Calculated properties

Q: What does MACE-MPA-0 (machine-learned potential) give for Ti5NbC2N2 (No. 5)?
A: The bulk modulus B is 221 GPa.

Task: estimate the PET-OMat-S+D3(BJ) (machine-learned potential) result for LT-PtTiGe.
Answer: bulk modulus B 160 GPa

Task: estimate the MACE-MPA-0 (machine-learned potential) result for La2FeAlO6 (P4/mmm).
Answer: bulk modulus B 176 GPa

Q: What does MACE-MPA-0 (machine-learned potential) give for Al3O4 (No. 74) (remark: doubtful: it relaxed to a cell whose proportions differ from the given one's by over 8%)?
A: The bulk modulus B is 165 GPa.

Task: estimate the DFT-PBEsol result for ordered In0.5Al0.5As0.5Sb0.5 (No. 25) (lattice parameters set to GaAlAsSb values).
Answer: bulk modulus B 84 GPa

Task: estimate the Stillinger-Weber (force field) result for ordered Zn0.5Hg0.5Se (No. 115).
Answer: bulk modulus B 58 GPa

Task: estimate the EAM (force field) result for AgAuNi2 (No. 10).
Answer: bulk modulus B 141 GPa

Task: estimate the PET-OMat-S (machine-learned potential) result for In7P6As (No. 44).
Answer: bulk modulus B 56 GPa